First-principles data

Rh2AgGa2 in P4/mbm, (100) surface, 10.6 Å film by optPBE-vdW (remark: doubtful: it includes the strain energy of another functional's geometry) -> γ_surf 1.66 J/m2
Pt2PdB in Cmcm, no. 63, (100) surface, 8.4 Å film by DFT-PBEsol (remark: doubtful: the cell, or its vacuum, may be too small for this result) -> γ_surf 1.95 J/m2
Hf5In in P-62m, no. 189, (10-10) surface, 9.4 Å film by BEEF-vdW (remark: doubtful: it includes the strain energy of another functional's geometry) -> γ_surf 2.19 J/m2
FeCo8 in I4/mmm, no. 139, (100) surface, 11.1 Å film by PET-OMat-S (machine-learned potential) -> γ_surf 2.55 J/m2
CoPTe in Pca21, (010) surface, 11.6 Å film by MACE-MPA-0 (machine-learned potential) -> γ_surf 0.46 J/m2
TaPt in Cmcm, no. 63, (001) surface, 13.4 Å film by EAM (force field) -> γ_surf 1.95 J/m2
Au4Cu4Ge in I4/mmm, (001) surface, 7.5 Å film by DFT (r2SCAN) -> γ_surf 1.11 J/m2
Ta4CoSi in P4/mcc, no. 124, (101) surface, 7.7 Å film by DFT (r2SCAN) -> γ_surf 2.91 J/m2
Ca2BN2F in Pnma, no. 62, (001) surface, 9.9 Å film by DFT (r2SCAN) -> γ_surf 0.88 J/m2
europium dichloride in Pnma, no. 62, (010) surface, 8.8 Å film by MACE-MPA-0 (machine-learned potential) -> γ_surf 0.09 J/m2
RbSrCl3 in Pnma, (001) surface, 3.8 Å film by r2SCAN+SOC (remark: doubtful: it includes the strain energy of another functional's geometry) -> γ_surf 0.29 J/m2
ZrCrGe in P-62m, no. 189, (10-10) surface, 11.7 Å film by hybrid DFT (HSE06) (remark: doubtful: it includes the strain energy of another functional's geometry) -> γ_surf 2.24 J/m2
Mg5Sb in Cmmm, no. 65, (100) surface, 11.1 Å film by BEEF-vdW (remark: doubtful: it includes the strain energy of another functional's geometry) -> γ_surf 0.64 J/m2
VTa2NbC4 in R-3m, no. 166, (11-20) surface, 7.7 Å film by r2SCAN+SOC (remark: doubtful: it includes the strain energy of another functional's geometry) -> γ_surf 3.37 J/m2
LaScNiS3 in P21/m, no. 11, (010) surface, 3.7 Å film by r2SCAN+rVV10 -> γ_surf 0.95 J/m2
Ca3Ga2Ge4 in C2/m, (010) surface, 4.1 Å film by DFT (r2SCAN) -> γ_surf 0.89 J/m2